Simulation summary

B1 tantalum carbide by r2SCAN meta-GGA -> average DOS within approximately ±0.2 eV of the Fermi level 0.304 states/eV per atom, average Fermi velocity 9.999 10⁵ m/s
monoclinic TaSi3C2Ge2 (space group Cm) by GGA-PBEsol -> mean atomic volume 14.0 Å3/atom
monoclinic ZrHfGe2O8 (space group Pm) by MACE-MPA-0 (machine-learned potential) -> mean atomic volume 11.7 Å3/atom
orthorhombic TaMn (space group Cmmm) by RPBE -> average DOS within approximately ±0.2 eV of the Fermi level 0.947 states/eV per atom, average Fermi velocity 4.224 10⁵ m/s, spin polarisation in the vicinity of the Fermi level 36.12 %, max. atomic spin moment m_s 0.741 Bohr magnetons
orthorhombic Zn3HgSe2Te2 (space group Pmm2), +1% biaxial strain in the (001) plane by r2SCAN meta-GGA -> lattice parameter a 4.277 Å, unit-cell edge length b 4.296 Å, unit cell dimension c 11.93 Å, calculated density 6.137 g/cm3, ⟨d_NN⟩ 2.562 Å, shortest Hg–X distance (X in the first shell) 2.686 Å
Nb2InC MAX phase (space group P63/mmc) by GGA-PBEsol -> average DOS within approximately ±0.2 eV of the Fermi level 0.439 states/eV per atom
triclinic Zn2CdMgO4 (space group P1), P1 order with 73% unlike pairs by PBE+D3(BJ) (remark: doubtful: it includes the strain energy of another functional's geometry) -> formation energy from the elements -1.62 eV/atom
orthorhombic PbAg2GeTe4 (space group Ama2), -0.8% biaxial strain in the (001) plane by HSE06@PBE -> calculated energy gap 0.97 eV